Calculated properties

Calculations on the (100) surface of Sn3WO6 (C2/c) (ending in 0.5 Sn (out of Sn2O) over half a plane of O, half a plane of O, O, Sn1.5O (out of Sn2O) and SnW, from the bulk band edges) with HSE06 hybrid DFT yield an ionisation energy of 5.77 eV. With HSE06 hybrid DFT, we obtain for the (1 0 3) face of copper magnesium tin telluride Cu<sub>2</sub>MgSnTe<sub>4</sub> (I-4, #82) (Sn termination above Te, from the bulk band edges) an ionisation energy of 5.34 eV. Calculations on the (1 0 0) face of zinc beryllium sulfide Zn<sub>3</sub>BeS<sub>4</sub> (P-43m, #215) (a half-occupied layer of Zn termination above 2 S, from the bulk band edges) with r2SCAN meta-GGA yield an ionisation energy of 5.82 eV. With r2SCAN meta-GGA, we obtain for the (101) surface of ZnTiN2 (I-42d) (ending in half a plane of N over Zn, from the bulk band edges) an ionisation energy of 6.21 eV. With r2SCAN meta-GGA, we obtain for an ordered Hf<sub>0.5</sub>Zr<sub>0.5</sub>O<sub>2</sub>(0 0 1) slab (P-4m2, #115) (O termination above Hf, from the bulk band edges) an ionisation energy of 8.33 eV. With r2SCAN+rVV10, we obtain for a germanium(IV) selenide(0 1 0) slab (Fdd2, #43) (a half-occupied layer of Se termination above Se and Ge, from the bulk band edges) an ionisation energy of 6.04 eV. Calculations on the (1 0 1) face of lanthanum yttrium selenide LaYSe<sub>3</sub> (Pnma, #62) (La (out of LaSe<sub>2</sub>) termination above 2 Se (out of LaSe<sub>2</sub>) and Se, from the bulk band edges) with HSE06 hybrid DFT yield an ionisation energy of 4.79 eV. Calculations on a Sr<sub>6</sub>Pt(CN<sub>2</sub>)<sub>2</sub>N<sub>3</sub>(0 1 0) slab (P2<sub>1</sub>2<sub>1</sub>2, #18) (N termination above C, N and Sr, from the bulk band edges) with HSE06 hybrid DFT yield an ionisation energy of 3.30 eV. With r2SCAN meta-GGA, we obtain for an ordered MgSn<sub>0.5</sub>Si<sub>0.5</sub>P<sub>2</sub>(0 0 1) slab (I-4, #82) (a half-occupied layer of P termination above MgSn, from the bulk band edges) an ionisation energy of 5.77 eV. With r2SCAN meta-GGA, we obtain for the (3 1 0) face of K<sub>3</sub>O(NO<sub>2</sub>) (I4cm, #108) (K termination above K<sub>2</sub>O<sub>2</sub>, from the bulk band edges) an ionisation energy of 2.20 eV. With HSE06 hybrid DFT, we obtain for a rock-salt calcium monosulfide(1 1 0) slab (Fm-3m, #225) (CaS termination above CaS, from the bulk band edges) an ionisation energy of 5.47 eV. With HSE06 hybrid DFT, we obtain for the (112) surface of tetragonal scheelite BiVO4 (I41/a) (ending in O over O, from the bulk band edges) an ionisation energy of 7.61 eV.